r²SCAN molecular dynamics predicts that a recoil event initiated on the nitrogen sublattice of BN (F-43m) (E_PKA = 29.7 eV, one run, T = 0 K, 184 atoms, CN = 4 (B), initial velocity ≈3° off [110] and 33° off the PKA→bonded neighbor vector, impact parameter b = 0.1 Å to N 2.5 Å ahead) has a primary knock-on atom (PKA) kinetic energy Ek at a simulation time of 26.81 fs of 1.21 eV, a primary knock-on atom (PKA) kinetic energy Ek at a simulation time of 38.47 fs of 0.04 eV, a primary knock-on atom (PKA) kinetic energy Ek at a simulation time of 57.71 fs of 0.41 eV, a primary knock-on atom (PKA) kinetic energy Ek at a simulation time of 86.52 fs of 0.05 eV and a primary knock-on atom (PKA) kinetic energy Ek at a simulation time of 131.61 fs of 0.19 eV. r²SCAN molecular dynamics gives a recoil event initiated on the oxygen sublattice of HfO2 (monoclinic baddeleyite, a < b < c, β = 99°, PKA coordinated by 3 Hf, 192-atom supercell at 0 K, recoil direction about 3° from [100] and 34° from the direction to a bonded neighbor, impact parameter 1.1 Å to the O atom 2.8 Å ahead, single trajectory at a PKA energy of 27.1 eV) a primary knock-on atom (PKA) kinetic energy Ek at a simulation time of 313.71 fs of 0.08 eV and a primary knock-on atom (PKA) kinetic energy Ek at a simulation time of 467.46 fs of 0.01 eV. r²SCAN molecular dynamics gives a recoil event initiated on the gallium sublattice of GaP (F-43m) (primary knock-on atom with 4 bonds to P, initial kinetic energy 11.9 eV, directed along [0.34 0.92 -1], 49° from head-on with a bonded neighbor, aimed 1.0 Å wide of the Ga atom 3.7 Å ahead, one 144-atom simulation at 0 K) a primary knock-on atom (PKA) kinetic energy Ek at a simulation time of 6.95 fs of 11.21 eV, a primary knock-on atom (PKA) kinetic energy Ek at a simulation time of 8.97 fs of 10.83 eV, a primary knock-on atom (PKA) kinetic energy Ek at a simulation time of 13.13 fs of 9.93 eV, a primary knock-on atom (PKA) kinetic energy Ek at a simulation time of 17.47 fs of 9.02 eV, a primary knock-on atom (PKA) kinetic energy Ek at a simulation time of 26.79 fs of 7.54 eV and a primary knock-on atom (PKA) kinetic energy Ek at a simulation time of 39.83 fs of 5.44 eV. r²SCAN molecular dynamics gives a recoil event initiated on the arsenic sublattice of AlAs (F-43m) (single 18.8 eV recoil along [0.32 -0.48 1] in a 144-atom cell at 0 K, 4-fold Al coordination, launched 26° from the vector to a bonded neighbour, initial line of flight passing 1.1 Å from the Al atom 2.2 Å ahead) a primary knock-on atom (PKA) kinetic energy Ek at a simulation time of 59.64 fs of 3.89 eV, a primary knock-on atom (PKA) kinetic energy Ek at a simulation time of 90.49 fs of 1.21 eV, a primary knock-on atom (PKA) kinetic energy Ek at a simulation time of 134.32 fs of 0.51 eV, a primary knock-on atom (PKA) kinetic energy Ek at a simulation time of 202.5 fs of 0.19 eV, a primary knock-on atom (PKA) kinetic energy Ek at a simulation time of 299.89 fs of 1.33 eV and a primary knock-on atom (PKA) kinetic energy Ek at a simulation time of 450.99 fs of 1.98 eV.